Formula	Space group	System	Theory	Remark	Result
hafnium zirconate	Pc, #7	hydrogen interstitial next to a strontium substitutional on hafnium (H_i–Sr_Hf), polar orthorhombic phase, Hf and Zr in alternate (001) planes, charge 0, spin 1/2, about C1 symmetry, nucleus: O with 2 Hf at 2.04 to 2.14 Å and 1 Zr at 2.17 Å, 4.56 Å from the atom with the most spin	hybrid DFT (HSE06)	this charge is never the stable one	¹⁷O isotropic hyperfine coupling constant -2.92 MHz; ¹⁷O anisotropic HFCC A_aniso (A∥ = A_iso + 2A_aniso) -2.99 MHz; eQV_zz/h at the ¹⁷O nucleus 1.57 MHz; asymmetry of the EFG tensor 0.55; Voronoi atomic spin population ρ 0.016 electrons; site-projected net spin of p character (PAW sphere) 0.015 electrons
F-terminated bixbyite In2O3(111) (3.4 F nm⁻²)	-	ligand transfer F* + AlCl(CH3)2 → CH3* + AlFCl(CH3), which hands CH3 to a top In atom (originally bonded to 3 O and 3 F; already with 2 CH3 in place of as many F; already 2.7 Å from its original site), cell area 1.78 nm²	HSE06-D3(BJ)//r2SCAN+rVV10	r2SCAN+rVV10 missed its lab check on barriers; the barrier may be largely the molecule's release from another site	relative energy of the transition state, with the separated reactants as zero -1.04 eV
an N vacancy near the interface of Si3N4 on the polar faces of GaN	-	6.0 Å into the GaN from interface 2, the N face, (000-1), of GaN against Si3N4, at a site bonded to 4 Ga	DFT (r2SCAN)	one site in one model; one charge is only metastable; the same calculation in HSE06 missed its lab check	Et − Ev (+3/+2), GaN -0.11 eV; Et − Ev (+3/+1), GaN -0.10 eV; Et − Ev (+2/+1), GaN -0.09 eV; Et − Ev (0/-1), GaN 2.47 eV
sinoite (disilicon dinitride oxide)	-	nitrogen-on-oxygen antisite next to a nitrogen-on-oxygen antisite (NO–NO), charge +1, spin 1/2, about Cs symmetry, nucleus: N with 1 N at 1.37 Å and 2 Si at 1.84 Å, part of the defect, 1.37 Å from the atom with the most spin	r2SCAN on HSE06 geometries	in a test radical the isotropic part was over 25% off the all-electron value	¹⁴N Fermi contact hyperfine constant 25.7 MHz; dipolar hyperfine coupling T of ¹⁴N (A∥ = A_iso + 2T) 21.1 MHz
CHCHCCH/Ir(100)	-	-	rev-vdW-DF2	this method missed its lab check	reaction energy of formation from gaseous CH4 and gaseous H2 2.70 eV
hafnium(IV) silicate	I41/amd, #141	vacant oxygen site next to a lanthanum substitutional on hafnium (VO–LaHf), q = +1	DFT (r2SCAN)	such values missed their lab check, which had only other elements; the frozen core may make Hf's shifts 10 to 20% too large	initial-state shift in Hf 4f core-electron binding energy (ΔCEBE) from its perfect-crystal value, for a single atom 3.0 Å from the defect center 0.47 eV
(2×1)-reconstructed Si(100) surface with each dimer atom capped by a single F	-	etch step (*Si)2(*SiF)SiF → the surface without it + SiF2(g) (SiF2 leaving, with its neighbour's F; doped with As; As in place of a subsurface Si, two bonds from the site), in-plane cell area of 1.18 nm²	r2SCAN+rVV10	this method missed its lab check on desorption; a state is metallic, and so sensitive to the k-mesh; for the first to leave a perfect terrace; for very heavy doping, and the dopant's effect is uncertain by about 0.1 eV	reaction energy (products separated) 4.32 eV
Al–N bond cleavage in Al(OH)F(H2O)-NHAl(OH)2(H2O) (a cluster model of AlN) by HF together with H3O⁺ in aqueous solution	-	reactants plus 3 explicit H2O, preformed etchant complex conc. 1 M, incoming group attaches to the metal first	PBE0-D3(BJ)/SMD//B3LYP-D4	this method missed its lab check; the metal has fewer neighbors than in many solids, so may react far more easily than its film; the metal may hold too few waters; ωB97M-V's barriers on metals are below measured ones; forms with a further bridge, which can be much lower, were left out	ΔG‡(25 °C, largest rise from reactants or any earlier minimum) 60.8 kJ mol⁻¹; log10(k_Eyring/s⁻¹) per bond at 25 °C with 1 mol/L pre-associated etchant 2.1
SiO2(101) (α-cristobalite, 4.9 single silanols/nm²)	-	band of the bend of OH bonded to Si (mixed with the motion of the slab's own bonds; one mode per cell) at the reacting site after the step O-SiMe3* + SiH2Cl2 → O-SiH2Cl* + SiMe3Cl (earlier: SiMe3(NMe2) binds at O-H and loses NMe2 as HNMe2), simulation cell of 1.6 nm²	rev-vdW-DF2	not checked against measurements; the product may have lower forms; less sure, as it couples to atoms that were held	infrared band strength per cell for out-of-plane polarisation 37 km/mol
a-Ga-Zn-O (cation ratio Ga:Zn = 2:1)	-	O atom (neighbours Ga at 1.87 Å (which has 3 O), Zn at 1.87 Å (4 O), Zn at 1.96 Å (4 O); 3.17 Å from the defect) at an O vacancy holding one H (charge 0; as H on metal; the missing O was bonded to 3 Ga; nearest metals Ga at 1.7 Å, Ga at 2.0 Å, Ga at 2.0 Å, Zn at 3.5 Å and Ga at 3.5 Å)	HSE06 on r2SCAN geometries	a learned potential made the glass; this form is never the stable one in HSE06	s-channel spin population in the atom's projector augmented-wave sphere 0.008 electrons; spin-up minus spin-down p occupancy of the atom's PAW sphere 0.067 electrons
β-Si3N4(10-10) (4.5 NH2/nm², 4.5 NH/nm²)	-	Br atom (no bond to the surface; accepting 3 H bonds from N) of reacted HBr (split into Br (with no bond to the surface) and H (on N)), adsorption density 0.76 nm⁻²	r2SCAN ΔSCF on r2SCAN+rVV10 geometries	its lab check passed, but had no case like this; other products may be lower	Br 3d5/2 binding energy (referenced to the vacuum level of the adsorbate-free surface, calibrated to one measured line) 71.92 eV
O(2×2)/Ru(0001) surface with hcp-site O at 1/4 ML coverage	-	surface Ru atom (bonded to 9 Ru, and to P of the adsorbate; 1.1 Å below the adsorbate-free surface's top heavy atom) beside intact adsorbed PCl3, adsorption density 0.99 nm⁻²	r2SCAN+rVV10	at best metastable, as a reacted form is lower	lower end of the Ru–Ru bond-length range 2.66 Å; Ru-Ru bond length (max) 2.71 Å; Ru(surface)-P(adsorbate) bond distance 2.22 Å
the gas-phase insertion GeH4 + SiHCl → GeH3SiH2Cl	-	-	ωB97X-D3(BJ)	-	S(products) − S(reactants) at 298 K and 1 bar -136.3 J/(mol K); change in zero-point energy on reaction 12.6 kJ mol⁻¹
first intermediate on the reaction profile for Si-O bond breaking in water with H3PO4 as the etchant (SiO2 represented by the Si(OH)2F-OSi(OH)3 cluster)	-	6 further explicit waters, etchant at 1 mol/L, associative path; at this point: adduct	ωB97M-V/SMD//B3LYP-D4	-	Wiberg bond order (WBO) of the silicon–oxygen bond to the leaving group 0.68; charge of the central Si in Knizia's intrinsic atomic orbital scheme 1.92 e; leaving-oxygen IAO charge -1.03 e
addition reaction VOCl3 + Si2H6 → V(SiH3O)(SiH3)Cl3 in the gas phase	-	-	r2SCAN-D4//ωB97X-D3(BJ)	not checked against measurements	enthalpy of the singlet transition state relative to the separated reactants at 298 K 117.1 kJ mol⁻¹
ZrSSe stacked AbC AcB on a SnSe2 layer, its S side down and Se side up (S-Zr-Se)	-	stacking listed bottom to top, anions in uppercase, layers strained to a common in-plane lattice constant	HSE06 on r2SCAN+rVV10 geometries	not checked against measurements	valence band maximum at 0.24 of the way from Γ to M relative to the upper vacuum level -6.516 eV; VBM weight on layer 1 from the bottom 99 %; VBM weight on layer 2 from the bottom 1 %; E_CBM at M w.r.t. the vacuum above the top surface -5.152 eV; layer-projected weight of the conduction band minimum (CBM) on layer 1 from the bottom 65 %; layer-projected weight of the conduction band minimum (CBM) on layer 2 from the bottom 35 %
HF2⁻-mediated Si–Ge bond breaking with NH4⁺ participation in the SiGe model compound SiH2(OH)-GeH3 in water	-	3 extra explicit H2O, [preassociated etchant] = 1 M, associative mechanism	ωB97M-V/SMD//B3LYP-D4	this method missed its lab check	complexation free energy at 25 °C (reactant complex minus separated reactants) 21.7 kJ mol⁻¹; Gibbs activation energy ΔG‡ of TS1 measured from the separate reactants (2 H transfers with formation of the Si-F bond, 25 °C) 57.3 kJ mol⁻¹; free energy of intermediate 1 (adduct) at 25 °C with respect to the separated reactants 38.3 kJ mol⁻¹; Gibbs energy at 25 °C of the second transition state, where the silicon–germanium bond breaks, referenced to infinitely separated reactants 47.6 kJ mol⁻¹; Gibbs free energy of the second intermediate (bond cleaved, new group on the central atom) relative to the separated reactants at 25 °C 36.7 kJ mol⁻¹; TS3 Gibbs energy vs. free reactants (3 H transfers, 25 °C) 42.7 kJ mol⁻¹
polar o-ZrO2 with 6.25% of the cations replaced by Sn	-	polar-phase (001) in-plane lattice, ε∥ = -2%, this phase in its lowest-energy epitaxial orientation, single quasirandom Zr30Sn2O64 supercell	DFT-PBEsol	not checked against measurements	film energy relative to the polar orthorhombic phase (Pca2_1) film -20.5 meV per formula unit
a-Ga-Zn-O (cation ratio Ga:Zn = 1:1)	-	Zn atom (bonded to 4 O; 3.64 Å from the defect) at an O vacancy holding one H (charge +1; as H on metal; the missing O was bonded to 1 Ga and 3 Zn; nearest metals Zn at 1.7 Å, Zn at 2.0 Å, Ga at 2.1 Å, Zn at 2.9 Å and Ga at 3.4 Å)	HSE06 on r2SCAN geometries	such values missed their lab check; a learned potential made the glass; the sign means little, as η is near 1	C_Q (e²qQ/h) of ⁶⁷Zn -29.6 MHz
amorphous In-Ga-Zn oxide (In:Ga:Zn = 5:1:3)	-	In atom (with a share of the trapped electrons; neighbours O at 2.16, 2.17 and 2.57 Å; H at 1.74 Å; nearest metal In at 2.76 Å; 1.53 Å from the defect) at an O vacancy with one H 2.4 Å away (charge -1; as H on metal; the missing O was bonded to 2 In, 1 Ga and 1 Zn; the metals nearest to the vacant site are In at 1.5 Å, In at 1.8 Å, Zn at 2.6 Å, Ga at 2.9 Å and Zn at 3.7 Å)	HSE06 ΔSCF on r2SCAN geometries	not checked against measurements; a learned potential made the glass; it may ionize in a larger cell; metals trap two of the electrons, and in HSE06 such forms are almost never as stable as charge +1; without the cell's charged background, about 0.2 eV higher per unit of positive charge	In 3d BE shift vs. mean In BE of the defect-free film -0.64 eV
amorphous In-Ga-Zn oxide (In:Ga:Zn = 10:1:1)	-	Zn atom (bonded to 4 O; 3.63 Å from the defect) at an O vacancy (charge 0; the missing O was bonded to 3 In; nearest metals In at 2.1 Å, In at 2.2 Å, In at 2.8 Å, In at 3.6 Å and In at 3.6 Å)	DFT (r2SCAN)	not checked against measurements; a learned potential made the glass; it may ionize in a larger cell; includes a lasting rearrangement of the glass; with the core hole its sign may differ	ΔEB(Zn 1s, initial state) with respect to the pristine-film Zn average -0.37 eV; Zn 1s BE shift (initial state only, same atom, defective minus pristine) -0.09 eV
Al3Ni2	P-3m1, #164	freestanding 0.8 nm (11-20) film, 4-atomic-layer-thick film	PBEsol on rescaled r2SCAN geometries	not checked against measurements	energy per atom relative to the bulk crystal at 0 K 0.394 eV atom⁻¹; effective surface energy γ_eff at 0 K (excess energy per nominal area) 1.87 J m-2
aqueous-phase hydrolysis of the Si-O linkage by water in the SiF3-OSi(OH)3 cluster representing SiO2	-	1 extra explicit H2O, pure water, associative mechanism	ωB97M-V/SMD//B3LYP-D4	this method missed its lab check	relative Gibbs energy of TS4 (Si-O bond breaking, 25 °C, separated reactants set to zero) 36.5 kJ mol⁻¹; ΔG of the product complex vs. separated reactants (25 °C) 26.2 kJ mol⁻¹
Al replacing Mo at the coincidence heterointerface of the tetragonal polymorph of MoSi2, (110) face, and the N-terminated (111) face of TiN	-	area per solute 0.71 nm², supercell with 4:9 surface cells, rotation angle 0.1°, in-plane strains in TiN of 0.9% and 0.6%	DFT-PBEsol	not checked against measurements; an idealized interface, with no sites tried inside the TiN; the solute relaxes over 1 Å off that site	impurity segregation energy at the most favourable site with respect to a substitutional lattice site in bulk MoSi2 (negative = exothermic) -3.96 eV